Task: estimate the r2SCAN result for a Zn atom (bonded to 4 O; 3.62 Å from the defect) at an O vacancy holding one H (charge -1; as H on metal; the missing O was bonded to 2 Ga and 1 Zn; nearest metals Ga at 1.8 Å, Zn at 2.0 Å, Ga at 2.8 Å, Zn at 3.1 Å and Zn at 3.6 Å) in reduced-density amorphous InGaZnO4 (ρ = 5.24 g cm⁻³) (remark: such values missed their lab check; a learned potential made the glass; it may ionize in a larger cell; metals trap two of the electrons, and in HSE06 such forms are almost never as stable as charge +1).
Answer: ⁶⁷Zn NQCC (C_Q) 30.6 MHz and EFG tensor asymmetry 0.07

Task: estimate the optB88-vdW//rev-vdW-DF2 result for RuH2(PF3)2* → RuH2(PF3)* + PF3* on Al-terminated RuAl(100) with 7.4 preadsorbed Al atoms/nm² (slab cell with a surface area of 1.07 nm²) (remark: the same calculation in rev-vdW-DF2 missed its lab check on clean surfaces' barriers).
Answer: activation energy from the adsorbed reactant 1.09 eV, reverse activation energy relative to the separately adsorbed products 0.89 eV and change in transition-state energy from the clean surface, with both energies relative to the gas -0.08 eV

Q: What does r²SCAN ΔSCF on r²SCAN+rVV10 geometries give for an O atom (in a molecule with no bond to the surface; bonded to S) of intact adsorbed MeSO3H on silanol-terminated SiO2 (α-cristobalite, (101) face) with 4.9 single ≡Si–OH sites per nm² (adsorbed at an areal density of 0.61/nm²) (remark: its lab check passed, but had no case like this)?
A: The O 1s XPS peak position on a binding-energy scale zeroed at the adsorbate-free surface's vacuum level and calibrated with one measured line is 537.81 eV, the ΔBE(O 1s) vs. the substrate peak is -0.16 eV, the initial-state term of ΔE_B(O 1s) relative to the substrate line is -0.44 eV and the core-hole screening contribution to the O 1s BE shift relative to the substrate signal is 0.28 eV.

Q: What does PBEsol on r²SCAN geometries give for substitutional Mo on the Ru site in amorphous Ru37Ta37N26 (site average) (remark: not checked against measurements; a learned potential made the glass; only 2 sites gave a value)?
A: The substitution energy with bulk Mo and bulk Ru as reference states is 0.38 eV.

Q: What does HSE06 give for V_O with 2 added F near the a-Al2O3/a-InGaZnO4 interface (z = 0.7 Å into amorphous InGaZnO4, with z = 0 at interface 2) (remark: one site in one model)?
A: The total spin moment in charge state +2 is 0.00 μB.

Task: estimate the B2GP-PLYP-D3(BJ)//ωB97X-D3(BJ) result for the gas-phase dissociative ionization e⁻ + MoO2Cl(NMe2) → MoO2(NMe2) + Cl⁺ + 2 e⁻ (remark: not checked against measurements).
Answer: thermodynamic threshold (T = 0 K) 17.39 eV

Task: estimate the LAK on r²SCAN geometries result for an In atom (neighbours O at 2.07, 2.08, 2.16 and 2.27 Å; H at 1.89 Å; nearest metal Ga at 2.95 Å; 1.89 Å from the defect) at interstitial H (charge -1; as H on metal; nearest metals In at 1.9 Å, In at 2.0 Å, Ga at 2.6 Å, In at 2.9 Å and Ga at 3.4 Å) in amorphous oxide of In and Ga in the atomic ratio 1:1 (remark: such values missed their lab check, which had only other elements; a learned potential made the glass; usually not the lowest form at this charge; includes a lasting rearrangement of the glass).
Answer: quadrupole coupling constant C_Q of ¹¹⁵In 208 MHz and EFG tensor asymmetry 0.89

Task: estimate the LAK on r²SCAN geometries result for Y-doped ZnO (P63mc, 6.25% of Zn sites substituted, 2.6×10²¹ cm⁻³) (periodic neutral impurities, r2SCAN lattice of the undoped host, spin-orbit coupling neglected) (remark: not checked against measurements).
Answer: doping-induced shift of the lowest sublevel of the split valence band edge -0.586 eV, spectral weight (SW) of the lowest of the levels split from the top of the valence band 9 %, shift of the second-lowest VBM sublevel (doped − undoped) 0.005 eV and SW of the 2nd-lowest VBM sublevel 76 %